First-principles data

At the r2SCAN+D3(BJ) level, Ga2SeS in P63mc shows a calculated bandgap energy of 1.67 eV.